Calculated properties

The band of the twist of SiH2 bonded to C and Si (mixed with the rock of CH3 bonded to Si; one mode per cell) at the reacting site after the step SiH3CH3(g) → SiH2CH3* + H* (at the two atoms of one dimer (bare Si and bare Si)) on clean 2×1-reconstructed Si(001) surface (simulation cell of 2.4 nm²) was studied in rev-vdW-DF2 (remark: not checked against measurements; the product may have lower forms), where its I$_{IR}$ per cell (E ⊥ surface) equals 0.1 km/mol.